Computed values

Compound	Space group	Method	Result
CsCrTeO6	P312	r2SCAN	formation energy -1.56 eV per atom
FeAu2	No. 139	r2SCAN	mean interband ε2 from 800 to 2500 nm 49
Sr2FeInO5	No. 36	r2SCAN+U	bulk modulus 108 GPa
Sc3Ni8Sn	No. 160	r2SCAN	interband ε2 (0.5 eV) 77; interband ε2 (0.75 eV) 41; interband ε2 (1 eV) 46; interband ε2 (1.25 eV) 42; interband ε2 (1.5 eV) 34; interband ε2 (2 eV) 20
C14H8Cl2N2O2	No. 14	HSE06	calculated band gap 3.17 eV
Ra3AlO5	No. 140	r2SCAN	mean Bader basin volume (Ra) 26.2 Å³; mean Bader basin volume (Al) 3.5 Å³; mean Bader basin volume (O) 16.5 Å³
SrPd2Ge	Pnma	r2SCAN	mean interband ε2 from 800 to 2500 nm 24
Ba8RhPt2In	P2/m	r2SCAN	states at Fermi level with spin-orbit coupling 0.61 per eV per atom
La4AuSe2S	P2/m	r2SCAN+rVV10	states at the Fermi level 0.79 per eV per atom
SnW(PO4)2	No. 12	HSE06	calculated least direct gap 1.83 eV
NiAuAl4	No. 123	r2SCAN	nearest neighbours (Ni–Al) 2.43 Å; nearest neighbours (Au–Al) 2.63 Å
Ca3MnN3	P63/m	r2SCAN	calculated least direct gap 0.27 eV
Na2CuSnSe4	I-4	r2SCAN+rVV10 shifted to the HSE06 gap	refractive index at long wavelengths 2.63; electronic permittivity 6.92; refractive index at 589 nm 2.54; birefringence at long wavelengths 0.265; birefringence at 589 nm 0.302; onset of direct absorption at 1 per μm 1.52 eV
Y5AgSn3	No. 193	r2SCAN	nearest neighbours (Y–Ag) 2.99 Å; nearest neighbours (Y–Sn) 3.13 Å
C13H12O2S2	No. 4	r2SCAN+rVV10 shifted to the HSE06 gap	refractive index at long wavelengths 1.89; electronic permittivity 3.59; refractive index at 589 nm 1.97; birefringence at long wavelengths 0.162; birefringence at 589 nm 0.201; Abbe number 14
ZnGa3Sb4	No. 121	r2SCAN+rVV10	permittivity at 633 nm (ε1) 12; permittivity at 633 nm (ε2) 5.7